Calculated properties

PBEsol run on Pb₃ZrTi₂O₉ (space group No. 6), +2.4% uniaxial deformation along [001] finished: atomic volume = 13 Å³/atom
r²SCAN run on Al₆NP₄As (space group No. 156), 4 GPa finished: atomic volume = 18 Å³/atom
PBEsol run on FeCo6Ga3 (space group P21/m), -3% uniaxial strain along [100] finished: atomic volume = 11 Å³/atom
r²SCAN run on LaY3Si4 (space group Amm2), Amm2 order with 50% unlike pairs finished: atomic volume = 23 Å³/atom
r2SCAN+rVV10 run on Pb₃Cd₂S₅ (space group No. 139) finished: atomic volume = 24 Å³/atom
MACE-MPA-0 (machine-learned potential) run on SnZnSSe (space group No. 186) finished: atomic volume = 29 Å³/atom
r²SCAN run on A15 Mo3Al (space group Pm-3n), +0.75% biaxial strain in the (111) plane finished: atomic volume = 15 Å³/atom
MACE-MPA-0 (machine-learned potential) run on VRhCoPd (space group No. 47) finished: atomic volume = 13 Å³/atom
r²SCAN run on Mo8Al (space group C2/m) finished: atomic volume = 16 Å³/atom
OFR2 run on BaIrPb (space group No. 129), 8 GPa finished: atomic volume = 25 Å³/atom
r²SCAN run on Ni₆GaAl₅ (space group No. 65) finished: atomic volume = 12 Å³/atom
MS2 run on K₂ScH₅ (space group No. 123) finished: atomic volume = 19 Å³/atom
HSE06 run on MnFeB₈ (space group No. 10) finished: atomic volume = 7 Å³/atom
SevenNet-0 (machine-learned potential) run on ZnTl₂CdF₆ (space group No. 123), 3 GPa finished: atomic volume = 16 Å³/atom
PBEsol run on CaLaIrZn (space group No. 38), -2.25% uniaxial deformation along [001] finished: atomic volume = 23 Å³/atom
PBEsol run on V5Cr3 (space group P4/mmm), +1% uniaxial strain along [110] finished: atomic volume = 12 Å³/atom